First-principles data

Crystal & Space group & System & measured & Method & Remark & Result \\
\hline
LuSbI₆ & C2 & Br substitutional on I (site 3 of 3), 1 in 24 & - & r2SCAN+D3(BJ) & - & substitution energy E_sub -0.43 eV \\
CrTa₂NbC₄ & R3m & Hf substitutional on Nb, 1 in 4 & - & HSE12 & - & near-Fermi-level density of states (DOS, window half-width ≈ 0.4 eV) 0.201 states/eV per atom; spin polarisation of the electronic states near the Fermi level -4.57 %; net spin magnetization integrated over the cell 10.23 μ_B; maximum local spin moment 2.556 μ_B \\
(100)-oriented Mg₂HfGa₅ surface & I4/mmm & 4.0 Å film & - & r2SCAN & - & near-Fermi-level density of states (DOS, window half-width ≈ 0.2 eV) 0.616 states/eV per atom \\
W7Mo & Im-3m & neutral W vacancy (next to 8 W), 32-atom cell & - & HSE12 & - & near-Fermi-level density of states (DOS, window half-width ≈ 0.4 eV) 0.312 states/eV per atom \\
ordered BaSn₀.₅Ge₀.₅ & P2₁/m & neutral Ge monovacancy, 32-atom cell & - & r2SCAN & - & near-Fermi-level density of states (DOS, window half-width ≈ 0.4 eV) 0.469 states/eV per atom \\
Pt₇Cu₅ & C2/m & - & - & PET-OMat-S (machine-learned potential) & - & lowest optical phonon frequency at Γ (imaginary shown as negative) 53.60 cm-1 \\
tetragonal diindium trisulfide & - & Hg substitutional on In (site 2 of 3), 1 in 16 & - & HSE06 & doubtful & net spin magnetization integrated over the cell 1 μ_B \\
Ba₂PdAu₆Si & R-3m & - & - & PBEsol & without LO-TO splitting & top zone-centre optical mode 388 cm-1 \\
Hf₂ZrTiSe₈ & C2/m & atomically thin sheet, 1 layer & - & HSE06+D3 & - & electron affinity (EA) 5.10 eV \\
LaCo & P63/mmc & neutral La vacancy, 32-atom cell & - & PBEsol & - & near-Fermi-level density of states (DOS, window half-width ≈ 0.4 eV) 0.791 states/eV per atom; spin polarisation of the electronic states near the Fermi level -8.21 %; maximum local spin moment 0.744 μ_B \\
(100)-oriented Pt₂NiZn surface & I4/mmm & 5.8 Å film & - & TM & - & near-Fermi-level density of states (DOS, window half-width ≈ 0.2 eV) 0.936 states/eV per atom; spin polarisation of the electronic states near the Fermi level -39.17 %; maximum local spin moment 0.812 μ_B \\
ilmenite-type zinc metatitanate & - & - & band gap 3.06 eV & HISS & - & calculated band gap 5.63 eV \\
BaGe₇As₁₂ & R-3 & - & - & HSE06 & - & calculated band gap 1.24 eV \\
(10-10)-oriented Ti₂GaC MAX phase surface & P6₃/mmc & 7.9 Å film & - & r2SCAN & - & surface energy σ 2.67 J/m2 \\
LaHBr₂ & P6₃/mmc & atomically thin sheet, 2 layers & - & LDA & - & ionization energy 7.19 eV \\
ScTi7In2C4P2 & P3m1 & middle pair & - & PBEsol & doubtful: the cell, or its vacuum, may be too small for this result & energy of the pair relative to the two isolated defects 0.303 eV \\
CsCl-type PdCu & - & Sn substitutional on Cu, 1 in 16 & - & PBEsol+SOC & - & substitution energy E_sub -2.02 eV \\
Rb₂CuAuCl₆ & I4/mmm & neutral Cl-on-Au antisite defect, 40-atom cell & - & ωB97X & - & net spin magnetization integrated over the cell 2 μ_B \\
(100)-oriented Sr₂IrNiO₆ surface & I4/m & 5.5 Å film & - & r2SCAN & - & mean nearest-neighbor separation 1.976 Å; slab thickness d between the centres of the outermost atoms 4.897 Å; shortest interatomic distance 1.773 Å \\
(100)-oriented Ga₃NP₂ surface & I-4m2 & 7.3 Å film & - & PBEsol+D3 & doubtful: it includes the strain energy of another functional's geometry & surface energy σ 1.07 J/m2 \\
In6GaSn2 & C2/m & - & - & r2SCAN & doubtful & near-Fermi-level density of states (DOS, window half-width ≈ 0.2 eV) 0.399 states/eV per atom \\
(11-20)-oriented Ru₄RhNi surface & P3m1 & 8.0 Å film & - & HISS & - & near-Fermi-level density of states (DOS, window half-width ≈ 0.2 eV) 0.774 states/eV per atom \\
CdHg₂S₂Se & C2 & Sb substitutional on Se, 1 in 4 & - & r2SCAN+D3(BJ)-ATM & - & net spin magnetization integrated over the cell 1 μ_B; maximum local spin moment 0.315 μ_B \\
IrBi₃O₇ & Cmcm & Cl substitutional on O (site 2 of 4), 1 in 28 & - & r2SCAN & - & unit-cell parameter a 7.659 Å; b lattice parameter 10.91 Å; lattice constant c 7.689 Å; average distance from the dopant site to its 2 nearest neighbors 2.295 Å; change in average atomic volume 4.411 % \\
(11-20)-oriented RbZnP surface & P-6m2 & 10.1 Å film & - & r2SCAN+D3(BJ) & - & electron affinity (EA) 2.06 eV \\
RbK₂TeH & P4/mmm & Br substitutional on Te, 1 in 8 & - & r2SCAN & - & unit-cell parameter a 5.395 Å; lattice constant c 5.678 Å; change in average atomic volume 2.729 % \\
RuCoCu2Al6 & P3m1 & neutral Cu vacancy (next to 8 Al and 3 Ru), 40-atom cell & - & HSE12s & - & near-Fermi-level density of states (DOS, window half-width ≈ 0.4 eV) 0.323 states/eV per atom \\
CuI₂O₆ & P2₁/m & neutral Cu monovacancy, 36-atom cell & - & HSE06+D3(BJ) & doubtful & calculated widest band gap in the vicinity of the Fermi level 1.834 eV \\
Co₄Ni₃Pt₃ & Cmmm & - & - & r2SCAN & - & Voigt-Reuss-Hill Poisson ratio ν_VRH 0.328; polycrystalline P-wave velocity 5.036 km/s; transverse wave speed cT in a polycrystalline solid 2.548 km/s; Debye temperature from elastic constants 368.9 K \\
Pt2AuZn6 & C2/m & (010) surface, 5.7 Å film & - & r2SCAN & - & surface energy σ 1.36 J/m2 \\
HfZrGe2 & Pmc21 & (010) surface, 5.3 Å film & - & HSE06 & - & WF 3.98 eV \\
Na₂CdGeSe₄ & I-4 & Ga substitutional on Ge, 1 in 4 & - & HSE06 & - & substitution energy E_sub 0.77 eV \\